{"formula": "Ba2SrPb2Nb4O15", "sg": "P3m1", "xc": "r²SCAN", "hole mass (harmonic mean over directions) [m_e]": 1.765}
{"formula": "Sr4Cu2Al3 (110) surface", "sg": "C2/m", "case": "11.7-Å-thick slab", "xc": "r²SCAN+SOC", "work function [eV]": 2.4}
{"formula": "YbGa2Al2 (100) surface", "sg": "I4/mmm", "case": "8.3-Å-thick slab", "xc": "r²SCAN", "remark": "doubtful", "density of states within about 0.2 eV of the Fermi level [states/eV per atom]": 1.305}
{"formula": "Ca3N2 (calcium nitride)", "sg": "P-3m1", "case": "(10-11) surface, 17.8-Å-thick slab", "xc": "GGA-PBEsol", "ionization potential [eV]": 2.4}
{"formula": "LaBi2AlO6", "sg": "R3", "case": "neutral V_O (3-fold site), supercell size: 30 atoms", "xc": "GGA-PBEsol", "theoretical widest gap near the Fermi level [eV]": 1.108, "theoretical gap between filled and empty levels [eV]": 0.740}
{"formula": "Hf2ScPt2Ag3", "sg": "Amm2", "xc": "MACE-MPA-0 (machine-learned potential)", "bulk modulus [GPa]": 100}
{"formula": "ordered Ta0.625Nb0.375C", "sg": "P4/mmm", "case": "Hf_Ta (site 2 of 2), 1/10 substitution", "xc": "PET-MAD-S 1.6 (machine-learned potential)", "substitution energy [eV]": -0.9}
{"formula": "TiIrAl5", "sg": "P4/mmm", "case": "Ag substituting for Ir, 1 in 4", "xc": "r²SCAN", "remark": "doubtful", "substitution energy [eV]": 3.3}
{"formula": "Hf3Te (100) surface", "sg": "I-4", "case": "11.1-Å-thick slab", "xc": "r²SCAN", "mean distance to the nearest neighbour [Å]": 2.864, "distance between the film's outermost nuclei [Å]": 11.73, "shortest distance between two atoms [Å]": 2.795}
{"formula": "Mg2Ir5GaB2", "sg": "P4/mbm", "case": "Al substituting for Ga, 1 in 4", "xc": "GGA-PBEsol", "remark": "doubtful", "density of states within about 0.4 eV of the Fermi level [states/eV per atom]": 0.307}
{"formula": "HfTiNbSi6 (110) surface", "sg": "Imm2", "case": "4.6-Å-thick slab", "xc": "HSE", "remark": "doubtful: it includes the strain energy of another functional's geometry", "surface energy [J/m²]": 1.6}
{"formula": "YTaO4 (yttrium tantalate)", "sg": "I41md", "case": "(110) surface, 9.8-Å-thick slab", "xc": "DFT-LDA", "ionization potential [eV]": 7.4}
{"formula": "SnGe5Se12", "sg": "C2", "xc": "GGA-PBEsol", "density [g/cm³]": 4.480, "mean distance to the nearest neighbour [Å]": 2.383, "lattice constant a [Å]": 12.36, "lattice constant b [Å]": 7.154, "lattice constant c [Å]": 13.46, "β of the conventional cell [°]": 117.0}
{"formula": "Y5TeSe5", "sg": "C2/m", "case": "(010) surface, 8.6 Å film", "xc": "r²SCAN", "density of states within about 0.2 eV of the Fermi level [states/eV per atom]": 0.345}
{"formula": "VPd6Sb", "sg": "P4/mmm", "case": "neutral Vac_Pd (next to 8 Pd and 4 Sb), supercell size: 32 atoms", "xc": "r²SCAN", "mean outward shift of the defect site's first shell of neighbours [Å]": -0.042, "largest shift of a host atom [Å]": 0.052}
{"formula": "ZrTiPdIn (110) surface", "sg": "P4mm", "case": "8.5-Å-thick slab", "xc": "r²SCAN+SOC", "surface energy [J/m²]": 1.4}